Computed values

B5N4Sb (Imm2) | r²SCAN | density: 4.767 g/cm^3 | average nearest-neighbour interatomic distance: 1.684 angstrom | b-axis lattice constant: 15.98 angstrom | cell parameter along the c axis: 3.832 angstrom | mean bond length between the Sb site and its 4 nearest neighbours: 2.326 angstrom
ZnScCd2 (F-43m, No. 216) | PBEsol | lowest q = 0 optical phonon frequency ν_opt (minus sign if imaginary): 118.9 cm⁻¹ | e-ph coupling constant: 0.301 | conduction-electron mean free path at 300 K: 9.964 nm
TaRuRhCu (Pmmm) | TM | volume per atom: 14 Å³ per atom
Li4OBr2 (I4/mmm, No. 139), +0.75% uniaxial strain along [110] | TASK | theoretical band gap: 7.4 eV
SnCdS3 (R-3, No. 148) | MACE-MPA-0+D3(BJ) (machine-learned potential) | volume per atom: 22 Å³ per atom
Al4Ni2ScLa (Amm2, No. 38) | r²SCAN | formation energy from the elements: -0.6 eV/atom
Zn2Ge2PAs3 (C2, No. 5) | r²SCAN+D3(BJ) (remark: doubtful) | effective mass of electrons: 0.07 m0
Al3ScN4 (Amm2, No. 38), +2% biaxial strain in the (010) plane, other dimensions held | HSE06 | theoretical Eg (direct): 4.335 eV
Pt5ScS (P4/mmm, No. 123) | PBEsol | lowest q = 0 optical phonon frequency ν_opt (minus sign if imaginary): 73.77 cm⁻¹ | basal-plane resistivity due to electron-phonon scattering at 300 K: 40.26 micro-ohm cm | c-axis electron-phonon resistivity at 300 K: 37.23 micro-ohm cm | e-ph coupling constant: 0.464 | conduction-electron mean free path at 300 K: 5.529 nm
Sr2TeCl2 (P-3m1, No. 164) | WC | formation energy from the elements: -2.2 eV/atom
Al2AuAgS4 (I-4, No. 82) | r²SCAN+D3(BJ) (remark: doubtful: it includes the strain energy of another functional's geometry) | formation energy from the elements: -0.9 eV/atom
In2AlCo4Ge (Pmmm, No. 47), +3% biaxial strain in the (001) plane | PBEsol | volume per atom: 14 Å³ per atom
BaMgAl (I4/mmm), +2% uniaxial strain along [110] | TM | D(E) averaged from about 0.2 eV below to about 0.2 eV above EF: 0.693 states/eV per atom | E_strain: 1.930 meV/atom | uniaxial stress (+ tensile, − compressive): 0.968 GPa
CdZnO2 (P4/mmm, No. 123) | SevenNet-0 (machine-learned potential) | volume per atom: 12 Å³ per atom
KMg4Sb3 (R-3m) | LAK | hole conductivity effective mass (directional harmonic mean): 0.328 m0
stannite-type InMn2CuSe4 | B3LYP | theoretical Eg (direct): 2.087 eV | highest spin moment of any atom: 4.474 μ_B
stannane (SnH4) (C2/c, No. 15), at 2 GPa | HSE06+D3 | lowest q = 0 optical phonon frequency ν_opt (minus sign if imaginary): 39.90 cm⁻¹
Hf4SeS (P-6m2, No. 187) | PET-MAD-S 1.6 (machine-learned potential) | GH: 66.50 GPa | polycrystalline Young's modulus (Hill): 166.1 GPa | elastic modulus C11: 161.8 GPa | elastic modulus C12: 65.71 GPa | elastic modulus C13: 77.56 GPa | elastic modulus C33: 251.4 GPa
tetragonal lead titanate (P4mm, No. 99), -3.6% uniaxial strain along [100] | SevenNet-0 (machine-learned potential) | E_strain: 6.041 meV/atom | uniaxial stress (+ tensile, − compressive): -3.638 GPa
Hg3BeTe4 (I-42m, No. 121) | HSE06 | lattice constant a: 6.325 angstrom | cell parameter along the c axis: 12.58 angstrom | density: 7.400 g/cm^3 | average nearest-neighbour interatomic distance: 2.602 angstrom
BiSbO3 (Pna21), +1.5% uniaxial strain along [100] | PBEsol | static dielectric constant ε0: 29
Ge3Si (P-4m2), at 4 GPa | LAK (remark: doubtful) | effective mass of electrons: 0.26 m0
VCr (Pm-3m) | LDA (VWN) | D(E) averaged from about 0.4 eV below to about 0.4 eV above EF: 1.042 states/eV per atom
hafnium tungstate (HfW2O8) (P-3m1, No. 164), -1.6% biaxial strain in the (0001) plane | r²SCAN+D3(BJ) (remark: without LO-TO splitting) | top zone-centre optical mode: 1075 cm⁻¹
scheelite-type SrMoO4 (I41/a), +1.5% biaxial strain in the (001) plane, other dimensions held | HSE06+BSE | binding energy of the lowest Q = 0 exciton: 1.819 eV | spectral position of the lowest-energy bright exciton: 3.796 eV | index of refraction at 589 nm (excitons included): 2.005 [expt.: unstrained SrMoO4 (I41/a): refractive index 1.91 (at 589 nm)]
CaSrBr2 (R-3m, No. 166) | PBEsol | volume per atom: 38 Å³ per atom
AlIn3S6 (Cm, No. 8) | HSE06+D3 | theoretical band gap: 1.7 eV
PbMn4Nb (F-43m, No. 216) | PBEsol | elastic modulus C44: 60.08 GPa | highest spin moment of any atom: 1.053 μ_B | ν (Hill average): 0.358 | speed of sound (longitudinal, polycrystalline): 5.145 km s⁻¹ | S-wave velocity of the polycrystalline material: 2.422 km s⁻¹ | Debye temperature from elastic constants: 341.5 K
Pd2Ta (Immm, No. 71) | PBEsol | lowest q = 0 optical phonon frequency ν_opt (minus sign if imaginary): 121.5 cm⁻¹
ScLi2RbAs2 (P-3m1, No. 164) | SG4 (remark: without LO-TO splitting) | top zone-centre optical mode: 463 cm⁻¹
Zn2SSe (P3m1, No. 156), +2.25% uniaxial strain along [0001] | PBEsol on HSE06 bands + SOC | orientation-averaged electron mobility at 300 K: 470.5 cm²/(V s) | electron mobility along the stress direction at 300 K: 509.1 cm²/(V s) | average μe perpendicular to the stress direction at T = 300 K: 451.3 cm²/(V s) | μp at 300 K (isotropic average): 69.31 cm²/(V s) | μh along the stress axis at 300 K: 22.08 cm²/(V s) | average hole mobility perpendicular to the stress at 300 K: 92.93 cm²/(V s)
AgIn2Y3 (P-3m1, No. 164) | PBEsol | volume per atom: 25 Å³ per atom